Computed values

TiTaW3 [Fmm2] / DFT-PBEsol / density of states within about 0.2 eV of the Fermi energy 0.852 states/eV per atom
Ti<sub>2</sub>HfSSe<sub>5</sub> [P3m1] / hybrid DFT (HSE06) (remark: doubtful) / computed E<sub>g</sub> (direct) 0.586 eV